Computed values

At the rev-vdW-DF2 level, the reaction ZrCp2Cl2* + AlCl3* → ZrCp2Cl* + AlCl4* on Al-terminated D023-ZrAl3(110) (remark: this method missed its lab check; a lower minimum lies just before the saddle; only an estimate, as no saddle converged; further bonds break past the saddle) shows an Ea relative to separately adsorbed reactants of 0.46 eV.